tetragonal Cu2F8GdNa (I422) by DFT (r2SCAN) -> density 5.07 g/cm³, energy above competing phases -6 meV/atom, cohesive energy 4.56 eV/atom
BiCdO2I (Amm2) by r2SCAN+D4 -> density 7.37 g/cm³